At the r²SCAN level, MoRu7(11-20) surface [P-6m2, hexagonal] (4.1 Å slab) shows a mean density of states in a window of roughly ±0.2 eV centred on E_F of 1.121 states/eV per atom. According to HSEsol, Ti3MoC4(11-20) surface [R-3m, rhombohedral] (4.6 Å slab) has a mean density of states in a window of roughly ±0.2 eV centred on E_F of 0.290 states/eV per atom.